According to r2SCAN+rVV10, AlN (wurtzite), Zn content 16.7% and Hf content 16.7% of cation sites ((0001) film, +3% biaxial strain, one Al32Zn8Hf8N48 SQS) has an average in-plane normal stress, (σ_1 + σ_2)/2, tension positive of 9.2 GPa.